DFT results

crystal, case, functional, remark, result
non-crystalline In-Zn oxide of metal composition In:Zn = 1:2, "O atom (bonded to 1 In and 3 Zn at 1.91 to 2.26 Å), quenched sample no. 5, free of defects", r2SCAN with semicore states, such values missed their lab check; a learned potential made the glass, ¹⁷O quadrupolar coupling constant C_Q -1.52 MHz
non-crystalline Ga-Zn oxide of metal composition Ga:Zn = 1:2, "O atom (bonded to 1 Ga and 2 Zn; 3.82 Å from the defect) at an O vacancy (charge +2; the missing O was bonded to 1 Ga and 3 Zn; nearest metals Ga at 2.1 Å, Zn at 2.4 Å, Zn at 2.4 Å, Zn at 2.6 Å and Zn at 3.3 Å)", DFT (r2SCAN), "such values missed their lab check; a learned potential made the glass; includes a lasting rearrangement of the glass; the sign means little, as η is near 1", ¹⁷O quadrupolar coupling constant C_Q -4.16 MHz; quadrupolar asymmetry parameter η_Q 0.93
non-crystalline Ga-Zn oxide of metal composition Ga:Zn = 1:1, "O atom (bonded to 1 Ga and 3 Zn; to 1 Ga and 2 Zn without the defect; 3.79 Å from the defect) at an O vacancy (charge 0; the missing O was bonded to 2 Ga and 1 Zn; nearest metals Ga at 1.7 Å, Zn at 1.9 Å, Ga at 2.9 Å, Ga at 3.0 Å and Ga at 3.6 Å)", DFT (r2SCAN), such values missed their lab check; a learned potential made the glass; includes a lasting rearrangement of the glass, ¹⁷O quadrupolar coupling constant C_Q 2.64 MHz; quadrupolar asymmetry parameter η_Q 0.59
non-crystalline In-Ga oxide of metal composition In:Ga = 2:1, "O atom (bonded to 4 In; 2.73 Å from the defect) at an O vacancy holding one H (charge +1; as H on metal; the missing O was bonded to 4 In; nearest metals In at 2.1 Å, In at 2.1 Å, In at 2.4 Å, In at 2.5 Å and Ga at 3.4 Å)", HSE06 on r2SCAN geometries, such values missed their lab check; a learned potential made the glass, ¹⁷O quadrupolar coupling constant C_Q 3.77 MHz
a-InGaZnO (In:Ga:Zn = 1:4:1), "O atom (bonded to 3 Ga; 3.65 Å from the defect) (the lower in coupling of 2 such) at an O vacancy holding two H (charge +2; as one H on metal and a hydroxyl; the missing O was bonded to 2 Ga and 1 Zn; nearest metals Ga at 1.9 Å, Ga at 2.2 Å, Zn at 2.6 Å, Ga at 3.0 Å and Ga at 3.6 Å)", HSE06 on r2SCAN geometries, such values missed their lab check; a learned potential made the glass, ¹⁷O quadrupolar coupling constant C_Q 6.09 MHz
a-InGaZnO (In:Ga:Zn = 2:1:2), "O atom (bonded to 1 Ga and 2 Zn at 1.80 to 1.95 Å), quenched sample no. 6, free of defects", r2SCAN with semicore states, "such values missed their lab check; a learned potential made the glass; the sign means little, as η is near 1", ¹⁷O quadrupolar coupling constant C_Q 3.69 MHz
non-crystalline In-Ga oxide of metal composition In:Ga = 1:5, "O atom (bonded to 3 Ga; 2.94 Å from the defect) at interstitial H (charge -1; as H on metal; nearest metals Ga at 1.9 Å, In at 1.9 Å, Ga at 3.0 Å, Ga at 3.2 Å and Ga at 3.5 Å)", LAK on r2SCAN geometries, such values missed their lab check; a learned potential made the glass; usually not the lowest form at this charge, ¹⁷O quadrupolar coupling constant C_Q 6.52 MHz
a-InGaZnO (In:Ga:Zn = 1:1:4), "O atom (bonded to 4 Zn; 2.88 Å from the defect) at an O vacancy holding one H (charge +1; as H on metal; the missing O was bonded to 2 Ga and 2 Zn; nearest metals Ga at 1.8 Å, Ga at 1.9 Å, Zn at 2.5 Å, Zn at 2.7 Å and Zn at 3.3 Å)", LAK on r2SCAN geometries, "such values missed their lab check; a learned potential made the glass; includes a lasting rearrangement of the glass; the sign means little, as η is near 1", ¹⁷O quadrupolar coupling constant C_Q -1.99 MHz
amorphous In-Ga oxide (In:Ga = 1:1), "O atom (bonded to 2 In and 1 Ga at 1.88 to 2.15 Å), defect-free, quenched sample 6", LAK on r2SCAN geometries, such values missed their lab check; a learned potential made the glass, ¹⁷O quadrupolar coupling constant C_Q 4.07 MHz
a-InGaZnO (In:Ga:Zn = 2:1:3), "O atom (bonded to 3 In and 1 Zn; 3.15 Å from the defect) at an O vacancy holding two H (charge +2; as one H on metal and a hydroxyl; the missing O was bonded to 3 In and 1 Zn; nearest metals In at 2.0 Å, Zn at 2.3 Å, In at 2.4 Å, In at 2.8 Å and Zn at 2.8 Å)", DFT (r2SCAN), such values missed their lab check; a learned potential made the glass, ¹⁷O quadrupolar coupling constant C_Q 2.46 MHz; quadrupolar asymmetry parameter η_Q 0.48
a-InGaZnO (In:Ga:Zn = 5:1:6), "O atom (neighbours Ga at 1.89 Å (which has 4 O), In at 2.16 Å (4 O), In at 2.30 Å (5 O), In at 2.39 Å (5 O); 2.77 Å from the defect) at interstitial H (charge -1; as H on metal; nearest metals Zn at 1.6 Å, In at 2.0 Å, In at 3.3 Å, In at 3.3 Å and Zn at 3.4 Å)", LAK on r2SCAN geometries, such values missed their lab check; a learned potential made the glass; usually not the lowest form at this charge, ¹⁷O quadrupolar coupling constant C_Q -3.54 MHz; quadrupolar asymmetry parameter η_Q 0.77
non-crystalline In-Zn oxide of metal composition In:Zn = 2:1, "O atom (bonded to 2 In and 2 Zn; 3.15 Å from the defect) at an O vacancy holding two H (charge +2; as one H on metal and a hydroxyl; the missing O was bonded to 4 In; nearest metals In at 2.1 Å, In at 2.3 Å, In at 2.3 Å, In at 2.7 Å and Zn at 3.7 Å)", HSE06 on r2SCAN geometries, such values missed their lab check; a learned potential made the glass, ¹⁷O quadrupolar coupling constant C_Q 1.77 MHz
non-crystalline Ga-Zn oxide of metal composition Ga:Zn = 2:1, "O atom (bonded to 3 Ga and 1 Zn; to 2 Ga and 1 Zn without the defect; 3.07 Å from the defect) at an O vacancy holding one H (charge +1; as H on metal; the missing O was bonded to 2 Ga and 1 Zn; nearest metals Ga at 1.7 Å, Zn at 1.8 Å, Ga at 3.0 Å, Zn at 3.3 Å and Ga at 3.5 Å)", DFT (r2SCAN), such values missed their lab check; a learned potential made the glass, ¹⁷O quadrupolar coupling constant C_Q 2.34 MHz; quadrupolar asymmetry parameter η_Q 0.50
a-InGaZnO (In:Ga:Zn = 1:2:1), "O atom (bonded to 2 Ga and 1 Zn at 1.86 to 1.98 Å), quenched sample no. 7, free of defects", r2SCAN with semicore states, such values missed their lab check; a learned potential made the glass, ¹⁷O quadrupolar coupling constant C_Q 5.40 MHz
amorphous Ga-Zn oxide (Ga:Zn = 5:1), "O atom (bonded to 2 Ga at 1.80 to 1.97 Å), defect-free, quenched sample 6", LAK on r2SCAN geometries, such values missed their lab check; a learned potential made the glass, ¹⁷O quadrupolar coupling constant C_Q 6.05 MHz
Ga₂O₃ (amorphous), "O atom (bonded to 2 Ga; 3.96 Å from the defect) at interstitial H (charge +1; as a hydroxyl; nearest metals Ga at 2.5 Å, Ga at 2.5 Å, Ga at 2.8 Å, Ga at 2.9 Å and Ga at 3.2 Å)", LAK on r2SCAN geometries, "such values missed their lab check; a learned potential made the glass; includes a lasting rearrangement of the glass; the sign means little, as η is near 1", ¹⁷O quadrupolar coupling constant C_Q -5.09 MHz
In₂O₃ (amorphous), "O atom (bonded to 3 In; 3.01 Å from the defect) at an O vacancy holding one H (charge -1; as H on metal; the missing O was bonded to 3 In; nearest metals In at 1.7 Å, In at 1.9 Å, In at 2.2 Å, In at 3.3 Å and In at 3.7 Å)", HSE06 on r2SCAN geometries, "such values missed their lab check; a learned potential made the glass; the structure isn't a minimum in HSE06; it may ionize in a larger cell; metals trap two of the electrons, and in HSE06 such forms are almost never as stable as charge +1", ¹⁷O quadrupolar coupling constant C_Q 5.09 MHz
a-InGaZnO (In:Ga:Zn = 1:3:6), "O atom (bonded to 1 In, 1 Ga and 1 Zn; 2.86 Å from the defect) at an O vacancy holding one H (charge -1; as H on metal; the missing O was bonded to 2 Ga and 1 Zn; nearest metals Ga at 1.7 Å, Zn at 1.9 Å, Ga at 2.5 Å, Zn at 3.2 Å and Ga at 3.3 Å)", DFT (r2SCAN), "such values missed their lab check; a learned potential made the glass; it may ionize in a larger cell; metals trap two of the electrons, and in HSE06 such forms are almost never as stable as charge +1", ¹⁷O quadrupolar coupling constant C_Q 3.76 MHz; quadrupolar asymmetry parameter η_Q 0.48
amorphous In-Zn oxide (In:Zn = 1:3), "O atom (bonded to 4 Zn at 1.89 to 2.02 Å), defect-free, quenched sample 6", r2SCAN with semicore states, such values missed their lab check; a learned potential made the glass, ¹⁷O quadrupolar coupling constant C_Q -2.62 MHz
non-crystalline In-Ga oxide of metal composition In:Ga = 3:1, "O atom (bonded to 1 In and 2 Ga; 2.80 Å from the defect) at interstitial H (charge -1; as a hydroxyl; nearest metals Ga at 2.3 Å, Ga at 2.4 Å, In at 2.8 Å, In at 3.0 Å and In at 3.1 Å)", HSE06 on r2SCAN geometries, "such values missed their lab check; a learned potential made the glass; it may ionize in a larger cell; metals trap two of the electrons, and in HSE06 such forms are almost never as stable as charge +1", ¹⁷O quadrupolar coupling constant C_Q -4.21 MHz
a-InGaZnO (In:Ga:Zn = 5:1:3), "O atom (neighbours Zn at 1.91 Å (which has 4 O), In at 2.08 Å (5 O), Zn at 2.21 Å (4 O), In at 2.25 Å (6 O); 2.56 Å from the defect) at an O vacancy holding one H (charge -1; as H on metal; the missing O was bonded to 3 In and 1 Zn; nearest metals In at 1.6 Å, In at 2.0 Å, Zn at 2.1 Å, In at 2.7 Å and In at 3.4 Å)", HSE06 on r2SCAN geometries, "such values missed their lab check; a learned potential made the glass; it may ionize in a larger cell; metals trap two of the electrons, and in HSE06 such forms are almost never as stable as charge +1; the sign means little, as η is near 1", ¹⁷O quadrupolar coupling constant C_Q -4.81 MHz; quadrupolar asymmetry parameter η_Q 0.98
amorphous In-Ga-Zn oxide (In:Ga:Zn = 1:3:2), "O atom (bonded to 1 In and 2 Ga; 2.78 Å from the defect) at interstitial H (charge +1; as a hydroxyl; nearest metals Ga at 2.4 Å, Ga at 2.5 Å, Ga at 2.5 Å, Zn at 2.6 Å and In at 3.1 Å)", DFT (r2SCAN), such values missed their lab check; a learned potential made the glass, ¹⁷O quadrupolar coupling constant C_Q 4.71 MHz; quadrupolar asymmetry parameter η_Q 0.40
non-crystalline In-Zn oxide of metal composition In:Zn = 5:1, "O atom (bonded to 3 In at 2.04 to 2.12 Å), quenched sample no. 5, free of defects", r2SCAN with semicore states, "such values missed their lab check; a learned potential made the glass; the sign means little, as η is near 1", ¹⁷O quadrupolar coupling constant C_Q -4.66 MHz
a-InGaZnO (In:Ga:Zn = 3:1:1), "O atom (bonded to 1 In, 1 Ga and 1 Zn; to 3 In and 1 Ga without the defect; 3.30 Å from the defect) at interstitial H (charge -1; as a hydroxyl; nearest metals Ga at 2.4 Å, Ga at 2.4 Å, In at 3.0 Å, In at 3.0 Å and Zn at 3.3 Å)", LAK on r2SCAN geometries, "such values missed their lab check; a learned potential made the glass; metals trap two of the electrons, and in HSE06 such forms are almost never as stable as charge +1; includes a lasting rearrangement of the glass", ¹⁷O quadrupolar coupling constant C_Q 5.16 MHz